Within r²SCAN, a Si dangling bond (backed by two Si and one O) near the interface of HfSiO4 on Si(001) (0.6 Å into the Si from interface 2, the lower (001) face of Si against HfSiO4, total charge 0, reaction: Si• + H2O → Si-OH + H) (remark: one path at one site in one model; the bonds that change differ from those named; the released atom ends up bonded, not free; not checked against measurements) is found to have an E_TS − E(DB⁰) − E(H2O, gas) of 0.18 eV.
Within RPBE, a Si-centred dangling bond with O₂Si back-bonds near the interface of SiO2 on Si(001), model #2 (0.9 Å into the amorphous SiO2 from interface 1, total charge 0, reaction: Si• + H2O → Si-OH + H) (remark: one path at one site in one model; the bonds that change differ from those named; not checked against measurements) is found to have an E_TS − E(DB⁰) − E(H2O, gas) of 0.83 eV and a ΔE_FS vs. DB⁰ + H2O(g) of 0.42 eV.
Within LC-ωPBE, a Si dangling bond back-bonded to three Si atoms near the Al2O3/Si(001) interface (0.5 Å into the Si from interface 2, the lower (001) face of Si against Al2O3, total charge 0, reaction: Si• + H2O → Si-OH + H) (remark: one path at one site in one model; the released atom ends up bonded, not free; an end point may not be fully relaxed; not checked against measurements) is found to have an E_TS − E(DB⁰) − E(H2O, gas) of 1.11 eV.
Within HISS, a Ga DB backed by three N atoms near the interface of SiO2 with the polar faces of Al0.25Ga0.75N (0.6 Å into the Al0.25Ga0.75N from interface 1, the metal face, (0001), of Al0.25Ga0.75N against SiO2, total charge 0, reaction: Ga• + H2O → Ga-OH + H) (remark: one path at one site in one model; the released atom ends up bonded, not free; an end point may not be fully relaxed; may include a change elsewhere in the stack; more than one step, with one saddle converged; no saddle lies above both ends; not checked against measurements) is found to have an E_TS − E(DB⁰) − E(H2O, gas) of 0.41 eV.
silicon dangling bond with two N neighbors and one O neighbor, near the interface between Si(001) and Si4O5N2 (1.9 Å into the amorphous Si4O5N2 from interface 1, total charge 0, reaction: Si• + H2O → Si-OH + H) was studied in r²SCAN (remark: one path at one site in one model; an end point may not be fully relaxed; more than one step, with one saddle converged; not checked against measurements), where its E_TS − E(DB⁰) − E(H2O, gas) equals 0.12 eV.
an As dangling-bond centre with one As, one Ga and one In neighbour near the interface of Al2O3 and As-terminated In0.5Ga0.5As(001) (1.4 Å into the In0.5Ga0.5As from interface 2, the lower As-terminated (001) face of In0.5Ga0.5As against Al2O3, total charge 0, reaction: among the atoms of As• + H2O, a step that breaks O-H and forms As-H) was studied in r²SCAN (remark: one path at one site in one model; a more direct path may be much lower; not checked against measurements), where its E_TS − E(DB⁰) − E(H2O, gas) equals -0.74 eV.
Within HISS, a Si dangling bond (backed by three C) near the interface of Al2O3 on 4H-SiC(0001) (0.8 Å into the 4H-SiC from interface 1, the Si face, (0001), of 4H-SiC against Al2O3, total charge 0, reaction: Si• + H2O → Si-OH + H) (remark: one path at one site in one model; an end point may not be fully relaxed; more than one step, with one saddle converged; not checked against measurements) is found to have an E_TS − E(DB⁰) − E(H2O, gas) of 0.48 eV.
a near-interface Si dangling bond with two C and one N back-bonds at nitrided SiO2 on 4H-SiC(11-20) (0.6 Å into the 4H-SiC from interface 2, total charge 0, reaction: Si• + H2O → Si-OH + H) was studied in HISS (remark: one path at one site in one model; the bonds that change differ from those named; an end point may not be fully relaxed; not checked against measurements), where its E_TS − E(DB⁰) − E(H2O, gas) equals 0.99 eV and its ΔE_FS vs. DB⁰ + H2O(g) equals 0.02 eV.
a Si-centred dangling bond with mixed Si₂Ge back-bonding in HfO2/SiO2/Si0.75Ge0.25(001) strained to Si (0.4 Å into the Si0.75Ge0.25 from interface 1, the upper (001) face of Si0.75Ge0.25 against SiO2, total charge 0, reaction: Si• + H2O → Si-OH + H) was studied in LC-ωPBE (remark: one path at one site in one model; the released atom ends up bonded, not free; not checked against measurements), where its E_TS − E(DB⁰) − E(H2O, gas) equals 1.12 eV.
a Ga DB backed by three N atoms near the interface of SiO2 with the polar faces of GaN (0.7 Å into the GaN from interface 1, the Ga face, (0001), of GaN against SiO2, total charge 0, reaction: Ga• + H2O → Ga-OH + H) was studied in RPBE (remark: one path at one site in one model; the released atom ends up bonded, not free; more than one step, with one saddle converged; not checked against measurements), where its E_TS − E(DB⁰) − E(H2O, gas) equals 1.05 eV.
Within RPBE, Ge dangling bond back-bonded to two Ge and one O near the GeO2/Ge(001) interface (0.9 Å into the Ge from interface 1, total charge 0, reaction: Ge• + H2O → Ge-OH + H) (remark: one path at one site in one model; the released atom ends up bonded, not free; an end point may not be fully relaxed; more than one step, with one saddle converged; not checked against measurements) is found to have an E_TS − E(DB⁰) − E(H2O, gas) of 2.29 eV.